1. BiTaO4 (space group Pnna), neutral Bi vacancy, Bi-rich: r²SCAN energy of formation with atoms fixed at their unrelaxed positions 9.32 eV, change in total magnetization 1 Bohr magnetons
2. Cu2CdSnTe4 (space group I-42m), neutral Cd vacancy, Cd-rich: r²SCAN+rVV10 energy of formation with atoms fixed at their unrelaxed positions 1.72 eV, change in total magnetization 0.0 Bohr magnetons
3. Ca2MnGaO5 (space group Ima2), neutral Ca vacancy, Ca-rich: r²SCAN+U energy of formation with atoms fixed at their unrelaxed positions 8.50 eV, change in total magnetization -2 Bohr magnetons
4. silicon dicarbodiimide (Si(CN2)2) (space group Pn-3m, #224), neutral C vacancy defect, at the C-rich extreme: r²SCAN energy of formation with atoms fixed at their unrelaxed positions 8.37 eV, change in total magnetization 2 Bohr magnetons